Computed values

DFT-r2SCAN gives GaNi₃Mn₂ (No. 71) a formation energy from the elements of -0.34 eV per atom.
r2SCAN+rVV10 predicts that Na₂Ba₄C₁₂H₇ (No. 164) has a formation energy from the elements of -0.31 eV per atom.
the study of a defect (r2SCAN+rVV10, against HSE06's band edges) gives interstitial H in InAlSb2 (I-42d) a defect formation energy at mid-gap under the most favorable growth conditions of 1.75 eV.
DFT-r2SCAN predicts that Mg₇O₆F₂ (No. 164) has a formation energy from the elements of -3.12 eV per atom.
r2SCAN+rVV10 predicts that K3Au (C2/m) has a calculated energy band gap of 0.00 eV.
DFT-r2SCAN gives Pd₄LaBaRa₂ (No. 25) a mean atomic volume of 31.0 Å3/atom.
r2SCAN+rVV10 gives Ni₇La₂Ca₃ (No. 160) (remark: the magnetic order is undecided) a magnetic moment per atom of 0.08 μB/atom.
DFT-r2SCAN predicts that MoTaC₂ (No. 194) has an elastic shear modulus of 209 GPa and an elastic modulus of 518 GPa.
DFT-r2SCAN predicts that Ni₁₅TiSi₄ (No. 123) has a bulk modulus K of 235 GPa.
r2SCAN+U gives Ti₆Hf₂BaNa₆O₂₀ (No. 148) a density of 4.69 g/cm³ and a decomposition energy (negative if stable) of 59 meV atom⁻¹.
DFT-r2SCAN predicts that the (0 1 1) face of Al₂PtOsY₂ (No. 26) has a DFT-r2SCAN adsorption energy of atomic nitrogen of -1.48 eV.
r2SCAN+rVV10 predicts that Ga4SbAs3 (P-43m) has a formation energy from the elements of -0.35 eV per atom.
DFT-r2SCAN predicts that the (01-13) surface of HfMnAs2 (P-3m1) has a specific surface energy of 1.13 J/m².
DFT-r2SCAN gives ScPt4 (P4/m) an elastic shear modulus of 90 GPa and an elastic modulus of 239 GPa.
DFT-r2SCAN predicts that ordered Na₀.₅Li₁.₅Mg₃W₅N₁₀ (No. 25) has an elastic shear modulus of 152 GPa and an elastic modulus of 375 GPa.
DFT-r2SCAN predicts that InTlPt₂ (No. 59) has a formation energy from the elements of -0.41 eV per atom.